DFT results

At the PBE0-D3(BJ) level, the gas-phase reaction SiCl3CH3 → SiCl2CH2 + HCl shows a ΔrH(298 K) of 346.9 kJ mol⁻¹ and an entropy change of the reaction at 298 K and 1 bar of 151 J/(mol K). At the ωB97M(2)//PBE0-D3(BJ) level, the gas-phase reaction GeCl3(OiPr) → GeHCl3 + Me2CO (remark: not checked against measurements) shows a ΔH_rxn at 298 K of 90.8 kJ mol⁻¹. At the ωB97M-V//PBE0-D3(BJ) level, the gas-phase reaction VO(OtBu)3 → VO(OH)(OtBu)2 + Me2C=CH2 (remark: not checked against measurements) shows a ΔH_rxn at 298 K of 77.9 kJ mol⁻¹, a reaction Gibbs energy, ΔrG, at T = 298 K and p = 1 bar of 18 kJ mol⁻¹, a reaction Gibbs energy, ΔrG, at T = 500 K and p = 1 bar of -25 kJ mol⁻¹ and a reaction Gibbs energy, ΔrG, at T = 700 K and p = 1 bar of -67 kJ mol⁻¹. According to PW6B95-D3(BJ)//ωB97X-D3(BJ), the gas-phase reaction MoOF4 + SiH3OH → Mo(OSiH3)(OH)F4 (second reactant: a molecular model of a lone silanol, in its smallest model; surface modeled: silica) (remark: not checked against measurements) has a ΔrH(298 K) of 11.9 kJ mol⁻¹. According to PW6B95-D3(BJ)//ωB97X-D3(BJ), the gas-phase reaction SiCl3(CH2CH2CH3) + Si(NH2)4 → Si(NH2)3(NHSiCl2(CH2CH2CH3)) + HCl (second reactant: a molecular model of an amino group; surface modeled: silicon nitride) (remark: not checked against measurements) has a ΔrH(298 K) of 4.8 kJ mol⁻¹. According to CCSD(T)//PBE0-D3(BJ), the gas-phase reaction SiH2(NMe2)2 + HF → SiH2F(NMe2) + HNMe2 (remark: not checked against measurements) has a ΔH_rxn at 298 K of -84.1 kJ mol⁻¹. At the RPBE//PBE0-D3(BJ) level, the gas-phase reaction CH2F2 → CHF2 + H (remark: not checked against measurements) shows a ΔrH(298 K) of 392.0 kJ mol⁻¹. At the RPBE//PBE0-D3(BJ) level, the gas-phase reaction CH2CHCHCHCCH → CHCCHCHCCH + H2 (remark: not checked against measurements) shows a ΔrH(298 K) of 168.8 kJ mol⁻¹. At the RPBE//PBE0-D3(BJ) level, the gas-phase reaction CH3C(NH)NH2 → CH2C(NH)NH2 + H (remark: not checked against measurements) shows a ΔrH(298 K) of 371.2 kJ mol⁻¹. At the PBE0-D3(BJ)//ωB97X-D3(BJ) level, the ligand redistribution NbBr5(g) + Al(CH3)3(g) → Nb(CH3)Br4(g) + Al(CH3)2Br(g) (remark: not checked against measurements) shows a ΔrH(298 K) of -45.9 kJ mol⁻¹. At the r²SCAN-D4//ωB97X-D3(BJ) level, the gas-phase reaction MoOF4 + cyclo[CH2SiH2CH2SiH2] → MoO(CH2SiH2CH2SiH2F)F3 (second reactant: a molecular model of a carbosilane ring of two Si; surface modeled: a low-k organosilicate) (remark: not checked against measurements) shows a ΔrH(298 K) of -102.9 kJ mol⁻¹. At the r²SCAN-D4//ωB97X-D3(BJ) level, the gas-phase addition Ta((CH3)3CN)(N(CH3)2)3 + BH3 → TaH(BH2NC(CH3)3)(N(CH3)2)3 (remark: not checked against measurements) shows a ΔrH(298 K) of -135.9 kJ mol⁻¹. According to ωB97M-V//PBE0-D3(BJ), the gas-phase reaction SiH3OH → SiH2OH + H (remark: not checked against measurements) has a ΔrH(298 K) of 389.4 kJ mol⁻¹. At the ωB97M-V//PBE0-D3(BJ) level, the gas-phase reaction La(tBu)3 → LaH(tBu)2 + Me2C=CH2 (remark: not checked against measurements) shows a ΔH_rxn at 298 K of 95.5 kJ mol⁻¹, a reaction Gibbs energy, ΔrG, at T = 298 K and p = 1 bar of 39 kJ mol⁻¹, a reaction Gibbs energy, ΔrG, at T = 500 K and p = 1 bar of -2 kJ mol⁻¹ and a reaction Gibbs energy, ΔrG, at T = 700 K and p = 1 bar of -43 kJ mol⁻¹. According to ωB97M-V//ωB97X-D3(BJ), the ligand redistribution MoF5(g) + BH3(g) → MoHF4(g) + BH2F(g) (remark: not checked against measurements) has a ΔrH(298 K) of -64.2 kJ mol⁻¹, a reaction free energy ΔG at 100 °C and 1 bar of -68.6 kJ mol⁻¹, a reaction free energy ΔG at 200 °C and 1 bar of -70.0 kJ mol⁻¹, a reaction free energy ΔG at 300 °C and 1 bar of -71.3 kJ mol⁻¹ and a reaction free energy ΔG at 400 °C and 1 bar of -72.7 kJ mol⁻¹. At the PW6B95-D3(BJ)//ωB97X-D3(BJ) level, the gas-phase metathesis NbF5 + Al(N(CH3)2)3 → Nb(N(CH3)2)F4 + Al(N(CH3)2)2F (remark: not checked against measurements) shows a ΔrH(298 K) of -65.8 kJ mol⁻¹.